First-principles data

With GGA-PBEsol, we obtain for a nanosheet of NbO2 a WF of 5.5 eV.
With PBEsol+D3(BJ), we obtain for a nanosheet of MgGeSe3 (remark: doubtful) a WF of 6.6 eV.